With PBEsol, we obtain for the (110) SnGeSSe surface (space group Pmc21) (t_film = 5.8 Å) a surface energy per unit area of 0.22 J/m^2.

With EAM (force field), we obtain for the (010) CuAg2Co surface (space group C2/m) (t_film = 4.0 Å) a surface energy per unit area of 1.38 J/m^2.

With PBEsol, we obtain for the (110) GaSb surface (t_film = 6.5 Å) a surface energy per unit area of 0.58 J/m^2.

Calculations on the (100) costibite CoSbS surface (space group Pmn21) (t_film = 3.6 Å) with PET-OMat-S (machine-learned potential) yield a surface energy per unit area of 0.61 J/m^2.

With PBE+D3(BJ), we obtain for the (11-20) Al2Ga2InSb5 surface (space group R3m) (t_film = 4.4 Å) (remark: doubtful: it includes the strain energy of another functional's geometry) a surface energy per unit area of 0.55 J/m^2.

Calculations on the (0001) surface of V3S4 (space group P63/m) (8.0 Å film) with r2SCAN yield a surface energy per unit area of 1.01 J/m^2.

Calculations on the (110) PtCu surface (space group P4/mmm) (t_film = 5.9 Å) with MEAM (force field) yield a surface energy per unit area of 2.01 J/m^2.

Calculations on the (001) NiFe4 surface (space group I4/mmm) (t_film = 21.3 Å) with PBEsol (remark: doubtful: it includes the strain energy of another functional's geometry) yield a surface energy per unit area of 2.83 J/m^2.